DFT results

According to HSE06 on r²SCAN geometries, a Zn atom (neighbours O at 1.88, 1.90 and 2.05 Å; nearest metal In at 2.90 Å; 1.92 Å from the defect) at an O vacancy holding one H (charge 0; as H on metal; the missing O was bonded to 2 In, 1 Ga and 1 Zn; nearest metals Zn at 1.9 Å, In at 1.9 Å, Zn at 2.7 Å, In at 2.7 Å and In at 3.5 Å) in amorphous mixed oxide of indium, gallium and zinc in the atomic proportions 4:1:1 (remark: a learned potential made the glass; it may ionize in a larger cell; this form is never the stable one in HSE06) has a net s spin on the atom (in its PAW sphere) of 0.049 electrons, a net p spin on the atom (in its PAW sphere) of 0.051 electrons and a net d spin on the atom (in its PAW sphere) of 0.008 electrons.
According to r²SCAN+rVV10, rutile TiO2 with 2 Sc for Ti and 1 O vacancy in 8 formula units (lowest arrangement found, (101) film clamped to the lattice of IrO2, space group P1) (remark: not checked against measurements) has a share of O in the valence band edge of 0.99, a share of Ti in the conduction band edge of 0.90 and a share of O in the conduction band edge of 0.08.
At the DD-RSH-CAM level, a substitutional Sb impurity at the B site (SbB) in Al7 B1 N8 in Cm (ordered phase of the alloy) (remark: this charge state isn't settled) shows a distance from the Sb atom to its nearest neighbour, N (charge -4) of 2.13 Å and a displacement of the Sb atom from the lattice site (charge -4) of 0.11 Å.
At the scalar-relativistic CCSD(T) level, an isolated neutral B–N atom pair (lowest electronic state found, head-on collision, vs. center-of-mass energy) (remark: not checked against measurements; less sure, as one determinant describes the pair poorly) shows a distance of closest approach (at 1000 eV) of 0.189 Å.
According to transition-state theory on rev-vdW-DF2//r²SCAN+rVV10, the reaction C-H* + RuO4 → C-(RuO4·H)* at a full inhibitor layer of methanesulfonic acid (bound by MeSO3H + OH* → CH3SO3* + H2O; 0.7 per nm²) on methylated amorphous SiO2 with 2.8 Si-CH3/nm² and 1.4 OH/nm² (model of SiOCH) (surface cell area 1.45 nm², p = 10 Pa) (remark: not checked against measurements; one patch of a glass that a learned potential made; the product can fall back, so it assumes a further step that takes 1 s; the slab may have a lower form; with estimated vibrations) has a log10 of the net rate per site in s⁻¹, ignoring competing reactions (150 °C) of -10.2, a log10 of the net rate per site in s⁻¹, ignoring competing reactions (250 °C) of -10.1 and a log10 of the net rate per site in s⁻¹, ignoring competing reactions (350 °C) of -10.5.
At the rev-vdW-DF2 level, the loss of one O atom from adsorbed MoOI2 to the Mo(110) surface, leaving MoI2* and O* (remark: this method missed its lab check; the saddle has no imaginary mode on a rigid slab) shows an activation barrier from the adsorbed reactant of 0.14 eV.
According to HSE06 on r²SCAN geometries, an O atom (bonded to 1 In, 1 Ga and 1 Zn at 1.87 to 2.06 Å) in low-density non-crystalline InGaZnO4 (mass density 5.24 g/cm³) (no defects, quench #5) (remark: such values missed their lab check; a learned potential made the glass) has a quadrupole coupling C_Q of ¹⁷O of 5.20 MHz.
According to ωB97M-V//ωB97X-D3(BJ), the gas-phase dissociative ionization e⁻ + ZrCp(OH)2 → Zr(OH)2⁺ + Cp + 2 e⁻ (remark: not checked against measurements) has a thermochemical threshold energy at 0 K of 10.71 eV.
At the HSE06 (partly with r²SCAN force constants) + T-matrix and Boltzmann transport level, a substitutional Si impurity at the Al site (SiAl) in zinc-blende AlP (q = +1, n_def = 1 × 10²⁰ cm⁻³, no scattering by free carriers) (remark: the same calculation in r2SCAN missed its lab check on dopants that give free carriers) shows a lattice thermal conductivity at 300 K (with only the defect's mass change) of 105 W/(m K).
According to transition-state theory on rev-vdW-DF2//r²SCAN+rVV10, the reaction C6H13S* + H2 → HexSH + H* at a full inhibitor layer of hexanethiol (bound by HexSH → C6H13S* + ½ H2; 5.7 per nm²) on clean Ru(0001) (surface cell area 1.57 nm², p = 10 Pa) (remark: r2SCAN+rVV10 missed its lab check on layers' densities and losses; a higher saddle may lie on the way; a lower path may exist) has a log10 of the reverse rate constant in s⁻¹ (250 °C) of 12.4 and a log10 of the reaction probability per collision (250 °C) of -15.5.
According to harmonic transition-state theory on optB88-vdW//rev-vdW-DF2, the elementary step CH3NH2* + * → CH3* + NH2* on Si-terminated TaSi2(10-12) (remark: the same calculation in rev-vdW-DF2 missed its lab check on barriers) has a log10 of the forward rate constant in s⁻¹ (200 °C) of -1.5, a log10 of the forward rate constant in s⁻¹ (300 °C) of 1.4, a log10 of the forward rate constant in s⁻¹ (400 °C) of 3.4, a log10 of the backward rate constant in s⁻¹ (300 °C, per site at unit coverages) of -9.4 and a log10 of the reaction probability per collision from the gas (300 °C) of -7.1.
According to DFT (r2SCAN), monoclinic Hf0.5Zr0.5O2 (P21/c) alloyed with Sn at 6.25% of the metal sites (epitaxially strained to the (111) plane of the polar phase at 0% biaxial strain, in its own lowest-energy orientation, single Hf15Zr15Sn2O64 SQS) (remark: not checked against measurements; the monoclinic phase is strongly distorted) has a calculated band gap (counting any defect levels) of 4.53 eV.
At the DFT (r2SCAN) level, an In atom (bonded to 6 O at 2.08 to 2.40 Å) in amorphous mixed oxide of indium, gallium and zinc in the atomic proportions 10:1:1 (no defects, quench #2) (remark: such values missed their lab check, which had only other elements; a learned potential made the glass; the sign means little, as η is near 1) shows a quadrupole coupling C_Q of ¹¹⁵In of -263 MHz and a field-gradient asymmetry η of 0.90.
At the HSE06 ΔSCF on r²SCAN+rVV10 geometries level, a surface N atom (bonded to H and Si, and to O of the adsorbate; 0.5 Å below the adsorbate-free surface's top heavy atom) beside reacted O2 (split into O (on N) and O (on Si)) on amorphous Si3N4 (NH2: 4.3 nm⁻², NH: 4.3 nm⁻²) (surface coverage 0.86 nm⁻²) (remark: its lab check passed, but had no case like this; one small patch, and a learned potential made the glass; the surface is metastable, as it has a lower form; other products may be lower; less sure, as electrons probably drifted into a level that the hole pulls down) shows a core-level N 1s binding energy (from the vacuum level of the adsorbate-free surface, calibrated to one measured line) of 403.62 eV and a core-level N 1s binding-energy shift (relative to the substrate's own line) of 2.54 eV.
At the ωB97M-V//r²SCAN+rVV10 level, the reaction Si-H* + GaMe3 → Si-GaMe2* + CH4 (ligand exchange on a hydrogen-ended surface) on Si(100)-(2×1) with H-Si-Si-H surface dimers (surface cell area 1.18 nm²) (remark: not checked against measurements) shows an activation barrier (from the adsorbed state) of 1.37 eV, a transition-state energy (relative to the separated reactants) of 0.89 eV, a reverse barrier (from the adsorbed products) of 1.96 eV and an overall barrier (largest rise from any state to a later one, desorption included) of 1.37 eV.
At the PBEsol on HSE06 geometries level, a vacancy of Ge next to a vacancy of Si in zinc-blende SiGe in F-43m (an ordered alloy, charge -1, spin 1/2, about C1 symmetry, nucleus: Si with 3 Ge at 2.41 to 2.50 Å, 4.42 Å from the atom with the most spin) (remark: the ground state is unsure; sensitive to the k-mesh; rough, as it's sensitive to the k-mesh; the isotropic part lacks core polarization) shows an isotropic ²⁹Si hyperfine coupling a of -86.8 MHz and an axial ²⁹Si hyperfine coupling b (A∥ = a + 2b) of -3.93 MHz.